Simulation summary

[r²SCAN+rVV10] BrF5Pb2Sn in No. 8: density ρ = 7.30 g/cm3, cohesion energy = 4.05 eV per atom
[PBEsol with independent particles and HSE06's gap] AuKPo in No. 51, gap: HSE06, wavelength: 589, thickness: 500: IPA optical dielectric constant = 7.72
[DFT-r2SCAN] Au2HfPd in No. 59: cell volume per atom = 17.2 Å3/atom
[DFT-r2SCAN] Li3CaTaO5 in Cm: formation energy per atom = -2.78 eV per atom
[r²SCAN+rVV10] Be3F10K2Li2 in No. 13: theoretical E_g^dir = 7.71 eV
[DFT-PBEsol] Cl2InNNb2 in No. 164: formation energy per atom = -0.97 eV per atom
[DFT-PBE] SrSi2 in P6/mmm, wavelength: 800, thickness: 10: smallest principal value of ħω_p = 3.40 eV, R at 800 nm = 74 %, plasmonic quality factor −ε_1/ε_2 at 800 nm = 1.66, CIE L* = 74, a* (+ red, − green) = 15, b* = 11
[linear response in PBEsol] AlBa2Si3 in No. 187: electron-phonon mass enhancement parameter λ = 0.89